## (101)-oriented alpha-cristobalite SiO<sub>2</sub> with 4.9 Q3 Si-OH surface sites per nm², band of the antisymmetric C-H stretch of CH3 bonded to C (8 modes per cell) at the reacting site after the step O-SiMe3* + [AlMe2(OiPr)]2 → O-Al2Me3(OiPr)2* + SiMe4 (earlier: SiMe3(NMe2) binds at O-H and loses NMe2 as HNMe2), lateral cell size 1.6 nm²
GGA-PBEsol results
remark: not checked against measurements; the product may have lower forms; rough, from few k-points
IR intensity per cell summed over both in-plane directions: 72 km/mol